CsSrCuF6 [Imma]
functional: DFT-r2SCAN
electron DOS effective mass: 11 m_e
conduction-band effective DOS at 300 K: 9.7e+20 cm^-3
splitting between the lowest CB and the next like-spin CB: 0.61 eV
hole mass: 17 m_e
hole DOS effective mass: 10 m_e
VB effective density of states at 300 K: 8.4e+20 cm^-3

NaZnGaBr4 [P21/m]
functional: r²SCAN+rVV10
electron DOS effective mass: 1.0 m_e
conduction-band effective DOS at 300 K: 2.7e+19 cm^-3
energy separation between the two lowest conduction bands: 0.15 eV
hole mass: 1.1 m_e
hole DOS effective mass: 1.8 m_e
VB effective density of states at 300 K: 5.9e+19 cm^-3

CaYAuSe3 [Cmcm]
functional: DFT-r2SCAN
electron DOS effective mass: 0.49 m_e
conduction-band effective DOS at 300 K: 8.5e+18 cm^-3
energy separation between the two lowest conduction bands: 0.13 eV
hole mass: 0.80 m_e
hole DOS effective mass: 1.1 m_e
VB effective density of states at 300 K: 2.9e+19 cm^-3

K3La2AcS6 [C2/m]
functional: r²SCAN+rVV10
electron DOS effective mass: 1.5 m_e
conduction-band effective DOS at 300 K: 4.5e+19 cm^-3
energy separation between the two lowest conduction bands: 0.25 eV
hole mass: 2.6 m_e
hole DOS effective mass: 3.9 m_e
VB effective density of states at 300 K: 1.9e+20 cm^-3

Sc3GaTe6 [Cmc21]
functional: r²SCAN+rVV10
electron DOS effective mass: 1.3 m_e
conduction-band effective DOS at 300 K: 3.6e+19 cm^-3
energy separation between the two lowest conduction bands: 0.13 eV
hole mass: 0.48 m_e
hole DOS effective mass: 0.87 m_e
VB effective density of states at 300 K: 2e+19 cm^-3

K3La(BO3)2 [Pnnm]
functional: DFT-r2SCAN
electron DOS effective mass: 0.58 m_e
conduction-band effective DOS at 300 K: 1.1e+19 cm^-3
energy separation between the two lowest conduction bands: 1.00 eV
hole mass: 2.4 m_e
hole DOS effective mass: 2.9 m_e
VB effective density of states at 300 K: 1.2e+20 cm^-3

Rb3Cr(O2)4 [I-42m]
functional: DFT-r2SCAN
electron DOS effective mass: 9.2 m_e
conduction-band effective DOS at 300 K: 7e+20 cm^-3
splitting between the lowest CB and the next like-spin CB: 0.00 eV
energy separation to the opposite-spin conduction band minimum: 0.03 eV
hole mass: 7.8 m_e
hole DOS effective mass: 11 m_e

KTiPSe5 [C2/m]
functional: r²SCAN+rVV10
electron DOS effective mass: 3.4 m_e
conduction-band effective DOS at 300 K: 1.6e+20 cm^-3
energy separation between the two lowest conduction bands: 0.44 eV
hole mass: 1.8 m_e
hole DOS effective mass: 3.1 m_e
VB effective density of states at 300 K: 1.4e+20 cm^-3

CsTl2ZnF5 [I4/mcm]
functional: DFT-r2SCAN
electron DOS effective mass: 0.51 m_e
conduction-band effective DOS at 300 K: 9.1e+18 cm^-3
energy separation between the two lowest conduction bands: 0.23 eV
hole mass: 1.5 m_e
hole DOS effective mass: 5.0 m_e
VB effective density of states at 300 K: 2.8e+20 cm^-3

NH4LiBeF4 [Pna21]
functional: DFT-r2SCAN
electron DOS effective mass: 0.65 m_e
conduction-band effective DOS at 300 K: 1.3e+19 cm^-3
energy separation between the two lowest conduction bands: 1.28 eV
hole mass: 19 m_e
hole DOS effective mass: 15 m_e
VB effective density of states at 300 K: 1.5e+21 cm^-3

KPHSe3 [C2/m]
functional: r²SCAN+rVV10
electron DOS effective mass: 0.42 m_e
conduction-band effective DOS at 300 K: 6.8e+18 cm^-3
energy separation between the two lowest conduction bands: 0.11 eV
hole mass: 0.84 m_e
hole DOS effective mass: 1.1 m_e
VB effective density of states at 300 K: 3e+19 cm^-3

swedenborgite NaBe4SbO7
functional: DFT-r2SCAN
electron DOS effective mass: 0.64 m_e
conduction-band effective DOS at 300 K: 1.3e+19 cm^-3
energy separation between the two lowest conduction bands: 0.06 eV
hole mass: 4.8 m_e
hole DOS effective mass: 7.1 m_e
VB effective density of states at 300 K: 4.8e+20 cm^-3

CaEu(OH)2Br2 [P3m1]
functional: DFT-r2SCAN
electron DOS effective mass: 0.24 m_e
conduction-band effective DOS at 300 K: 2.9e+18 cm^-3
splitting between the lowest CB and the next like-spin CB: 0.76 eV
energy separation to the opposite-spin conduction band minimum: 0.13 eV
hole mass: 20 m_e
hole DOS effective mass: 13 m_e

Rb2Pu2HfSe6 [C2/m]
functional: r²SCAN+rVV10
electron DOS effective mass: 7.4 m_e
conduction-band effective DOS at 300 K: 5e+20 cm^-3
splitting between the lowest CB and the next like-spin CB: 0.00 eV
energy separation to the opposite-spin conduction band minimum: 0.64 eV
hole mass: 0.67 m_e
hole DOS effective mass: 0.84 m_e

C12H18O5 [Pc]
functional: r²SCAN+rVV10
electron DOS effective mass: 7.5 m_e
conduction-band effective DOS at 300 K: 5.2e+20 cm^-3
energy separation between the two lowest conduction bands: 0.01 eV
hole mass: 6.3 m_e
hole DOS effective mass: 6.2 m_e
VB effective density of states at 300 K: 3.9e+20 cm^-3

fluorite-type SrF2
functional: DFT-r2SCAN
electron DOS effective mass: 0.53 m_e
conduction-band effective DOS at 300 K: 9.7e+18 cm^-3
energy separation between the two lowest conduction bands: 3.21 eV
hole mass: 3.0 m_e
hole DOS effective mass: 12 m_e
VB effective density of states at 300 K: 1e+21 cm^-3

TlAgTeBr6 [P312]
functional: r²SCAN+rVV10
electron DOS effective mass: 4.1 m_e
conduction-band effective DOS at 300 K: 2.1e+20 cm^-3
energy separation between the two lowest conduction bands: 0.00 eV
hole mass: 1.5 m_e
hole DOS effective mass: 2.4 m_e
VB effective density of states at 300 K: 9.3e+19 cm^-3

BaPtH6 [R-3m]
functional: DFT-r2SCAN
electron DOS effective mass: 1.3 m_e
conduction-band effective DOS at 300 K: 3.8e+19 cm^-3
energy separation between the two lowest conduction bands: 3.23 eV
hole mass: 0.93 m_e
hole DOS effective mass: 1.4 m_e
VB effective density of states at 300 K: 4.3e+19 cm^-3

CeCoCr2O8 [Cm]
functional: r²SCAN+U
electron DOS effective mass: 4.4 m_e
conduction-band effective DOS at 300 K: 2.4e+20 cm^-3
splitting between the lowest CB and the next like-spin CB: 0.10 eV
energy separation to the opposite-spin conduction band minimum: 0.11 eV
hole DOS effective mass: 32 m_e
VB effective density of states at 300 K: 4.5e+21 cm^-3

ordered Hg0.5Zn0.5Te [Cm]
functional: r²SCAN+rVV10
electron DOS effective mass: 0.051 m_e
conduction-band effective DOS at 300 K: 2.9e+17 cm^-3
energy separation between the two lowest conduction bands: 0.74 eV
hole mass: 0.36 m_e
hole DOS effective mass: 0.60 m_e
VB effective density of states at 300 K: 1.2e+19 cm^-3

MgS [P63/m]
functional: r²SCAN+rVV10
electron DOS effective mass: 0.34 m_e
conduction-band effective DOS at 300 K: 5e+18 cm^-3
energy separation between the two lowest conduction bands: 0.87 eV
hole mass: 4.6 m_e
hole DOS effective mass: 9.7 m_e
VB effective density of states at 300 K: 7.6e+20 cm^-3

Y2MgGeO6 [R-3]
functional: DFT-r2SCAN
electron DOS effective mass: 2.6 m_e
conduction-band effective DOS at 300 K: 1.1e+20 cm^-3
energy separation between the two lowest conduction bands: 0.05 eV
hole mass: 2.1 m_e
hole DOS effective mass: 5.7 m_e
VB effective density of states at 300 K: 3.4e+20 cm^-3

K2CdZn2S4 [C2/m]
functional: DFT-r2SCAN
electron DOS effective mass: 0.28 m_e
conduction-band effective DOS at 300 K: 3.7e+18 cm^-3
energy separation between the two lowest conduction bands: 0.82 eV
hole mass: 1.0 m_e
hole DOS effective mass: 3.1 m_e
VB effective density of states at 300 K: 1.3e+20 cm^-3

BaThSb2 [R-3m]
functional: r²SCAN+rVV10
electron DOS effective mass: 0.72 m_e
conduction-band effective DOS at 300 K: 1.5e+19 cm^-3
energy separation between the two lowest conduction bands: 1.61 eV
hole mass: 0.42 m_e
hole DOS effective mass: 0.70 m_e
VB effective density of states at 300 K: 1.5e+19 cm^-3

CrIrF6 [R-3]
functional: r²SCAN+U
electron DOS effective mass: 6.2 m_e
conduction-band effective DOS at 300 K: 3.9e+20 cm^-3
splitting between the lowest CB and the next like-spin CB: 0.00 eV
energy separation to the opposite-spin conduction band minimum: 0.28 eV
hole mass: 7.8 m_e
hole DOS effective mass: 4.3 m_e

Tl3Ba2US6 [C2/m]
functional: r²SCAN+rVV10
electron DOS effective mass: 7.7 m_e
conduction-band effective DOS at 300 K: 5.3e+20 cm^-3
splitting between the lowest CB and the next like-spin CB: 0.02 eV
hole DOS effective mass: 20 m_e
VB effective density of states at 300 K: 2.2e+21 cm^-3
VB1–VB2 splitting in the spin channel of the VBM: 0.26 eV

KBaTiF6 [C2/c]
functional: r²SCAN+U
electron DOS effective mass: 19 m_e
conduction-band effective DOS at 300 K: 2.1e+21 cm^-3
splitting between the lowest CB and the next like-spin CB: 0.00 eV
energy separation to the opposite-spin conduction band minimum: 0.60 eV
hole DOS effective mass: 16 m_e
VB effective density of states at 300 K: 1.6e+21 cm^-3

KCu2IBr2 [P21/m]
functional: r²SCAN+rVV10
electron DOS effective mass: 0.37 m_e
conduction-band effective DOS at 300 K: 5.5e+18 cm^-3
energy separation between the two lowest conduction bands: 1.13 eV
hole mass: 3.5 m_e
hole DOS effective mass: 3.6 m_e
VB effective density of states at 300 K: 1.7e+20 cm^-3

NbIBr3 [Immm]
functional: r²SCAN+rVV10
electron DOS effective mass: 3.2 m_e
conduction-band effective DOS at 300 K: 1.5e+20 cm^-3
energy separation between the two lowest conduction bands: 0.28 eV
hole mass: 5.1 m_e
hole DOS effective mass: 13 m_e
VB effective density of states at 300 K: 1.1e+21 cm^-3

LiCu3Br4 [I-42m]
functional: DFT-r2SCAN
electron DOS effective mass: 0.27 m_e
conduction-band effective DOS at 300 K: 3.5e+18 cm^-3
energy separation between the two lowest conduction bands: 1.93 eV
hole mass: 1.8 m_e
hole DOS effective mass: 4.0 m_e
VB effective density of states at 300 K: 2e+20 cm^-3

Cs2NpI4Cl2 [C2/m]
functional: r²SCAN+rVV10
electron DOS effective mass: 11 m_e
conduction-band effective DOS at 300 K: 9e+20 cm^-3
splitting between the lowest CB and the next like-spin CB: 0.00 eV
hole mass: 2.5 m_e
hole DOS effective mass: 2.1 m_e
VB effective density of states at 300 K: 7.8e+19 cm^-3

K4BaNp3O12 [Im-3m]
functional: DFT-r2SCAN
electron DOS effective mass: 6.1 m_e
conduction-band effective DOS at 300 K: 3.8e+20 cm^-3
splitting between the lowest CB and the next like-spin CB: 0.00 eV
hole DOS effective mass: 48 m_e
VB effective density of states at 300 K: 8.2e+21 cm^-3
VB1–VB2 splitting in the spin channel of the VBM: 0.00 eV